compound, space group, functional, result
LiZrSe2, P-3m1, r2SCAN, elastic constant (C11) 123 GPa; elastic constant (C12) 34.7 GPa; elastic constant (C13) 24.8 GPa; elastic constant (C33) 96.1 GPa; elastic constant (C44) 32.8 GPa; elastic constant (C14) 6.0 GPa
Gd4Hf3O12, P-1, r2SCAN, elastic constant (C24) 8.8 GPa; elastic constant (C25) -6.6 GPa; elastic constant (C26) -2.8 GPa; elastic constant (C34) 14.4 GPa; elastic constant (C35) -4.4 GPa; elastic constant (C36) -2.9 GPa